Computed values

rev-vdW-DF2//r2SCAN+rVV10 predicts that the reaction 1/2 I2(g) → I(surface) on initially bare Al(110), after adsorbing 2.2 I per nm² (0.90 nm² cell) (remark: r2SCAN+rVV10 missed its lab check) has a cumulative average reaction energy up to this coverage, starting from zero of -1.61 eV and an incremental reaction energy, averaged from 1.1 per nm² up to this coverage of -1.64 eV.

r2SCAN meta-GGA gives a Rh-on-Hf substitution in HZO (Pc) (polar orthorhombic phase, Hf and Zr in alternate (001) planes, charge -3) a Bader charge of one Hf atom 3.7 Å from the defect center of 2.64 e, a Bader charge of one Zr atom 4.1 Å from the defect center of 2.64 e and a Bader charge of one Zr atom 4.4 Å from the defect center of 2.63 e.

r2SCAN+rVV10 gives CrCp2 adsorbed on bare Cu(111) (coverage 1.14 per nm², intact) (remark: this method missed its lab check) an adsorption energy (negative if bound) of -0.96 eV.

RPBE on r2SCAN geometries predicts that V_N-mediated Pt_N diffusion in TiAlN₂ (I4₁/amd) (an ordered alloy) (remark: not checked against measurements; activation energies built on it missed their lab check) has a migration barrier within the (001) plane of 3.45 eV, an upper bound on the migration barrier for three-dimensional diffusion of 3.56 eV and an E_saddle,max (solute hops) − E_min (solute–vacancy pair) of 1.50 eV.

RPBE + a Boltzmann size-effect model gives Rh₂Si (Pnma) (averaged over orientations, single crystal with fully diffuse surfaces) (remark: not checked against measurements; its bulk resistivity comes from a calculation that missed its lab check) a resistivity of a 5 nm wide square wire at 295 K of 89.7 μΩ cm, a resistivity of a 10 nm wide square wire at 295 K of 74.4 μΩ cm, a resistivity of a 20 nm wide square wire at 295 K of 67.0 μΩ cm and a resistivity of a 50 nm wide square wire at 295 K of 62.8 μΩ cm.

DD-RSH-CAM predicts that the Na interstitial in tetragonal barium titanium oxide (remark: the perfect host is probably unstable at 0 K; a lower state may be missing; this method missed its lab check on levels) has a ZPL energy for hole capture by the 0 charge state of 3.62 eV, a d_FC (hole capture, initial charge state 0) of 1.21 eV, an average phonon energy for hole capture in charge state 0 of 83 meV, a lower-bound estimate of the Huang–Rhys parameter S for hole trapping in charge state 0 of 14.6, a classical NMP hole-capture barrier (initial charge state 0) of 1.21 eV and an emission maximum assuming radiative hole capture by a center of charge 0 of 2.41 eV.

transition-state theory on RPBE//r2SCAN+rVV10 gives the reaction O-H* + Si2H6 → O-SiH2(SiH3)* + H2 (first ligand exchange) on hydroxylated α-cristobalite SiO₂(101) (single silanols, 4.9 OH/nm²) (1.63 nm² cell) (remark: r2SCAN+rVV10 missed its lab check on barriers) a lg(r/s⁻¹) per vacant site for reaction from the gas phase at 100 °C and 1 Torr of -23.6, a lg(r/s⁻¹) per vacant site for reaction from the gas phase at 200 °C and 1 Torr of -18.4, a lg(r/s⁻¹) per vacant site for reaction from the gas phase at 300 °C and 1 Torr of -14.9 and a lg(r/s⁻¹) per vacant site for reaction from the gas phase at 400 °C and 1 Torr of -12.4.

LAK on r2SCAN geometries gives a Ga atom (bonded to 4 O; 3.89 Å from the defect) at an O vacancy holding one H (charge +1; as H on metal; the missing O was bonded to 1 Ga and 2 Zn; nearest metals Ga at 1.6 Å, Zn at 2.0 Å, Zn at 2.1 Å, Zn at 3.4 Å and Ga at 3.6 Å) in amorphous InGaZnO4 of low density (5.24 g/cm³) (remark: such values missed their lab check; a learned potential made the glass) a NQCC C_Q for Ga-71 of 12.3 MHz.

rev-vdW-DF2//r2SCAN+rVV10 predicts that the reaction Si2H6(g) → SiH3* + SiH3* (dissociative adsorption) at neighbouring atoms of two dimers in one row (bare Ge and bare Ge) on otherwise H-saturated Si(001)(2×1) (2.36 nm² cell) (remark: r2SCAN+rVV10 missed its lab check on barriers) has an activation barrier from the adsorbed state of 0.24 eV, a ΔE_TS with reactants at infinite separation as reference of -0.22 eV, a reverse barrier of 2.08 eV and a max(E_j − E_i) over all states i and later states j of the reaction path of 0.24 eV.

HSE06//r2SCAN+rVV10 predicts that the reaction OH(surface) + 1/2 Br2(g) → Br(surface) + 1/2 O2(g) + 1/2 H2(g) on hydroxylated monoclinic HfO₂ (001) slab, 7.6 bridging OH per nm², 1.9 OH per nm² replaced by Br (1.05 nm² cell) (remark: not checked against measurements) has a cumulative average reaction energy up to this coverage, starting from zero of 2.04 eV.

HSE06 on r2SCAN+rVV10 geometries gives non-polar orthorhombic (Pbcn) Hf0.5Zr0.5O2 with Al on 12.5% of the cation sites and Nb on 12.5% of the cation sites (stress-free, one quasi-random Hf12Zr12Al4Nb4O64 cell) (remark: not checked against measurements) an energy referenced to the polar Pca21 structure of -31.5 meV per formula unit.

HSE06 on r2SCAN geometries predicts that a Zn atom (neighbours O at 1.96, 2.00, 2.04 and 2.06 Å; nearest metal In at 2.77 Å; 1.62 Å from the defect) at an O vacancy (charge +1; the missing O was bonded to 2 In, 1 Ga and 1 Zn; nearest metals Zn at 1.6 Å, In at 1.9 Å, In at 2.4 Å, Ga at 2.6 Å and Ga at 3.7 Å) in amorphous In-Ga-Zn oxide (In:Ga:Zn = 2:3:1) (remark: a learned potential made the glass; it may ionize in a larger cell; this form is never the stable one in HSE06) has a local s spin magnetization inside the PAW sphere of 0.011 electrons, a l = 1 projected spin population in the atom's PAW augmentation sphere of 0.010 electrons and an on-site d spin population (PAW sphere) of 0.012 electrons.